DFT results

compound	case	theory	remark	result
CH2CHC/Ru(10-11) adsorption system	-	optB88-vdW//rev-vdW-DF2	the same calculation in rev-vdW-DF2 missed its lab check	energy of formation from CH4(g) and H2(g) 2.01 eV
O-site N in amorphous In-Ga mixed oxide ([In]:[Ga] = 2:1)	at an O site originally bonded to Ga at 1.83 Å, In at 2.11 Å, In at 2.19 Å, Fermi level at the conduction band minimum, against ½N2 and ½O2	DD-PBE0	a learned potential made the glass; not checked against measurements, and a related check on crystals missed; one site in one model	formation energy at charge +1 5.90 eV; formation energy at charge -1 3.95 eV